Calculated properties

hexagonal lanthanum oxide (P-3m1, trigonal), V_O center, charge +1, spin 1/2, on the O site with 6 La at a mean 2.73 Å, about D3d symmetry, nucleus: La with 7 O at 2.35 to 2.75 Å, 3.82 Å from the atom with the most spin, mean of 6 alike
functional: PBEsol on HSE06 geometries
remark: the isotropic part lacks core polarization
isotropic HFCC for lanthanum-139: 12.6 MHz
anisotropic ¹³⁹La hyperfine coupling constant b (A∥ = a + 2b): 0.16 MHz

gas-phase reaction O2 → 2 O
functional: r²SCAN-D4//PBE0-D3(BJ)
remark: not checked against measurements
molar enthalpy of reaction at 298 K: 533.7 kJ/mol

amorphous oxide with a metal composition of In:Ga:Zn = 2:1:2, In atom (neighbours O at 2.13, 2.16, 2.19, 2.25, 2.26 and 2.38 Å; nearest metal Zn at 3.10 Å; 4.49 Å from the defect) at an O vacancy (charge +1; the missing O was bonded to 2 In, 1 Ga and 1 Zn; nearest metals Ga at 1.8 Å, Zn at 1.9 Å, In at 2.7 Å, In at 2.8 Å and Zn at 3.3 Å)
functional: LAK on r²SCAN geometries
remark: not checked against measurements; a learned potential made the glass; the isotropic part lacks core polarization; this form is never the stable one in HSE06
isotropic ¹¹⁵In HFCC: 67.5 MHz
weakest principal hyperfine coupling to the indium-115 nucleus: 66.0 MHz
principal ¹¹⁵In hyperfine coupling constant of intermediate magnitude: 66.0 MHz
A_max(¹¹⁵In) (hyperfine principal value of largest magnitude): 70.5 MHz

SiO2(101) (α-cristobalite, 4.9 single silanols/nm²), band of the O-H stretch of weakly hydrogen-bonded OH bonded to Si (one mode per cell) at the reacting site after the step O-H* + SiH3(NiPr2) → O-SiH3* + HNiPr2, computational cell 1.6 nm² in area
functional: rev-vdW-DF2
remark: not checked against measurements; the product may have lower forms
I_IR per cell (E ⊥ surface): 1.4 km/mol